r²SCAN run on monoclinic ZrO2 (P21/c), Se on O's site, on the 4e site with 3 Zr + 1 O neighbours at a mean 2.21 Å finished: distance between Se and its nearest neighbor Zr in the -2 charge state = 2.45 Å, displacement of Se from the lattice site in charge state -2 = 1.19 Å